DFT results

## Co(0001) (clean surface), surface Co atom (bonded to H and 9 Co; level with the adsorbate-free surface's top heavy atom; one of 4 alike) beside reacted CoCp2 (split into C10H8Co (on Co) and 2 × H (on Co)), adsorbed at an areal density of 1.19/nm²
RPBE ΔSCF on r2SCAN+rVV10 geometries results
remark: its lab check passed, but had no case like this; other products may be lower; about the mean of a spin-split line
Co 2p3/2 relative binding energy (substrate line set to zero): -0.13 eV

## adsorbate-free (111) surface of CoSi2 with Si/Co/Si as its top three atomic layers, surface Co atom (bonded to 7 Si, and to C of the adsorbate; 0.5 Å below the adsorbate-free surface's top heavy atom) beside intact adsorbed CH2, adsorbed at an areal density of 0.91/nm²
PBEsol ΔSCF on r2SCAN+rVV10 geometries results
remark: its lab check passed, but had no case like this
Co 2p3/2 relative binding energy (substrate line set to zero): -0.16 eV